| crystal | system | theory | remark | result |
|---|---|---|---|---|
| hydroxylated α-cristobalite SiO$_2$(101) (single silanols, 4.9 OH/nm²) | band of the O-H stretch of weakly hydrogen-bonded OH bonded to Si (the higher in wavenumber of 2 such; 2 modes per cell) at the reacting site after the step O-H* + HfBr4 → O-HfBr3* + HBr, slab model with a cell area of 1.6 nm² | rev-vdW-DF2 | not checked against measurements; the product may have lower forms | IR intensity per cell from the dynamic dipole normal to the surface 95 km/mol |
| β-Si$_3$N$_4$(0001) surface with 6.0 NH$_2$ and 6.0 NH groups per nm² | O atom (in C10H14IrO4; bonded to C and Ir; one of 4 alike) of the adsorbed product of the step N-H* + Ir(acac)3 → N-Ir(acac)2* + Hacac, surface coverage 0.67 nm⁻² | r2SCAN ΔSCF on r2SCAN+rVV10 geometries | not checked against measurements; the product may have lower forms | initial-state part of the O 1s shift (relative to O bonded to C and Ir in gaseous Ir(acac)3) -0.07 eV |